| Formula | Space group | System | Functional | Remark | Result | experiment |
|---|---|---|---|---|---|---|
| beta-gallium(II) sulfide | - | two-dimensional crystal, 1-layer-thick film | PBEsol+D3 | doubtful | hole effective mass (harmonic mean over directions) 3.606 m_e | - |
| LaNi2Si | R-3m | (11-20) surface, film thickness 4.0 Å | DFT-LDA | - | electron work function 3.99 eV | - |
| MoSSe | P-3m1 | two-dimensional crystal, 4L | PBE+D3(BJ) | - | mean NN distance 2.445 angstrom; height difference Δz between the highest and lowest atoms 22.02 angstrom; average interlayer distance d 6.276 angstrom | - |
| alpha-germanium telluride | - | (11-20) surface, film thickness 8.4 Å | DFT (PBE) | - | EA 4.07 eV | GeTe (R3m): electron affinity = 4.2 eV (2e+20 carriers per cm³, from Al-Al2O3-GeTe junction, tunnelling) |
| FeScInS4 | Imma | - | MS2 | - | density of states N(E) averaged over approximately E_F ± 0.4 eV 0.359 states/eV per atom; spin polarisation of the electronic states near the Fermi level -98.78 %; max. atomic spin moment m_s 3.393 μ_B | - |
| PdSe2 | Pa-3 | Ag substituting for Pd, 1 in 8 | DFT (PBEsol) | - | density of states N(E) averaged over approximately E_F ± 0.4 eV 0.549 states/eV per atom | - |
| In3P2Sb | P3m1 | tellurium incorporated on the phosphorus sublattice (Te_P) (site 1 of 2), 1/8 substitution | DFT-LDA | - | theoretical energy gap between occupied and unoccupied states 0.000 eV | - |
| BaNi2P2 | I4/mmm | (100) surface, film thickness 5.9 Å | DFT (PBE) | - | surface energy 0.86 J/m^2 | - |
| MgAl2 | Cmcm | (100) surface, film thickness 6.2 Å | DFT-LDA | - | theoretical energy band gap 0.00 eV | - |
| SnPtS2Se2 | - | two-dimensional crystal | DFT (PBEsol) | - | ionization energy 5.44 eV | - |
| ordered Sn0.5Ge0.25Si0.25 | R3m | (11-20) surface, d_slab = 8.6 Å, hydrogen termination | DFT-LDA | - | ionization energy 4.49 eV | - |
| LaAu2 | Imma | neutral hydrogen interstitial defect (H_i), periodic cell with 24 atoms | LDA (VWN) | - | density of states N(E) averaged over approximately E_F ± 0.4 eV 0.699 states/eV per atom | - |
| Li4GeS2O2 | Cmcm | - | vdW-DF | doubtful | hole effective mass (harmonic mean over directions) 1.116 m_e | - |
| Bi2Sb4Te9 | C2/m | sheet, 2 layers | PBE+D3(BJ) | - | EA 4.33 eV | - |
| PtPdSi | I-4m2 | (100) surface, film thickness 6.1 Å | DFT (r2SCAN) | - | density of states N(E) averaged over approximately E_F ± 0.2 eV 0.213 states/eV per atom | - |
| Y5Si3 | P6_3/mcm | indium incorporated on the silicon sublattice (In_Si), 1/12 substitution | rev-vdW-DF2 | doubtful: it includes the strain energy of another functional's geometry | substitutional energy 1.08 eV | - |